crystal & symmetry & case & functional & density of states within about 0.4 eV of the Fermi level [states/eV per atom] \\
\hline
TiZrCN & P4/mmm & neutral Ti vacancy defect, 32-atom cell & DFT (LDA) & 0.244 \\